RuPtO4 in Cmmm, at 6 GPa | DFT (r2SCAN) (remark: doubtful) | lowest optical phonon at the zone centre (negative if imaginary): 99.82 cm⁻¹
tetragonal F in I4/m | HSE06+D3(BJ) | lowest optical phonon at the zone centre (negative if imaginary): -33.29 cm⁻¹
LiSr2AsO in P4/mmm | SevenNet-0+D3(BJ) (machine-learned potential) | lowest optical phonon at the zone centre (negative if imaginary): 54.22 cm⁻¹
3R-MoS₂, [11̄00] axis strained uniaxially by +1% | r2SCAN+D3(BJ) | lowest optical phonon at the zone centre (negative if imaginary): 287.3 cm⁻¹
cubic FrCsAgScCl₆ in F4̄3m | DFT (PBEsol) | lowest optical phonon at the zone centre (negative if imaginary): 43.67 cm⁻¹ | mean electronic relative permittivity: 3.677 | long-wavelength refractive index (mean over directions): 1.917 | birefringence (extraordinary less ordinary index): 0.000
IrSnSe4 in C2/m, -1.6% biaxial strain in the (100) plane | r2SCAN+D3(BJ) | lowest optical phonon at the zone centre (negative if imaginary): 62.93 cm⁻¹
AuCd-type MoIr, (001) biaxial strain, ε = -2% | MACE-MPA-0 (machine-learned potential) | lowest optical phonon at the zone centre (negative if imaginary): 106.7 cm⁻¹
rhombohedral TeSO₆ in R3̄, fixed TeSeO₆ cell | DFT (PBEsol) | lowest optical phonon at the zone centre (negative if imaginary): 182.6 cm⁻¹
trigonal Tl₂Ga₂S₃Te in P3m1, at 1.5 GPa | r2SCAN+D3(BJ) | lowest optical phonon at the zone centre (negative if imaginary): 21.55 cm⁻¹
Mg2Y2AgAu3 in I4mm | DFT (r2SCAN) | lowest optical phonon at the zone centre (negative if imaginary): 44.76 cm⁻¹
monoclinic AsS₂ in C2/m | PET-OMat-S+D3(BJ) (machine-learned potential) | lowest optical phonon at the zone centre (negative if imaginary): -103.7 cm⁻¹
tetragonal In₃BN₂P₂ in P4̄m2, (001) biaxial strain, ε = -1.5% | DFT (r2SCAN) | lowest optical phonon at the zone centre (negative if imaginary): 70.23 cm⁻¹
trigonal InAl₃Sb₄ (indium aluminum antimonide) in P3m1, +3% biaxial (112̄0) strain at constant perpendicular cell length | DFT (r2SCAN) | lowest optical phonon at the zone centre (negative if imaginary): 36.56 cm⁻¹
HfRu2Sb2 in I4/mmm | DFT (PBEsol) | lowest optical phonon at the zone centre (negative if imaginary): 27.37 cm⁻¹
triclinic P₂OSeS in P1, fixed As₂OSeS cell | hybrid DFT (HSE06) | lowest optical phonon at the zone centre (negative if imaginary): 40.37 cm⁻¹
tetragonal CaIr₂Al₃ intermetallic in P4/mmm | DFT (PBEsol) | lowest optical phonon at the zone centre (negative if imaginary): 79.10 cm⁻¹
tetragonal Mg₃BN₃ in P4/mmm, +3% biaxial (001) strain at constant perpendicular cell length | DFT (PBEsol) | lowest optical phonon at the zone centre (negative if imaginary): 146.2 cm⁻¹
monoclinic SnTiSi₂O₇ in C2, fixed SnZrSi₂O₇ cell | DFT (r2SCAN) | lowest optical phonon at the zone centre (negative if imaginary): -48.38 cm⁻¹ | mean electronic relative permittivity: 4.724 | long-wavelength refractive index (mean over directions): 2.174
damiaoite (PtIn₂), (111) biaxial strain, ε = -2.4% | PET-OMAD-S (machine-learned potential) | lowest optical phonon at the zone centre (negative if imaginary): 134.4 cm⁻¹
monoclinic SrCaO₄ (strontium calcium oxide) in P2/c | DFT (r2SCAN) | lowest optical phonon at the zone centre (negative if imaginary): 95.47 cm⁻¹
tetragonal SrPtGe₃ (strontium platinum germanide) in I4mm, at 5 GPa | HSE12 | lowest optical phonon at the zone centre (negative if imaginary): 100.0 cm⁻¹
monoclinic CdZn₃S₃Te in Cm, +3% [100] uniaxial strain, lateral dimensions fixed | Stillinger-Weber (force field) | lowest optical phonon at the zone centre (negative if imaginary): 75.96 cm⁻¹
CoAuCu in P3m1 | DFT (PBEsol) | lowest optical phonon at the zone centre (negative if imaginary): 80.02 cm⁻¹
tetragonal SrRuRhP₂ (strontium ruthenium rhodium phosphide) in I4̄m2 | SevenNet-l3i5 (machine-learned potential) | lowest optical phonon at the zone centre (negative if imaginary): 66.04 cm⁻¹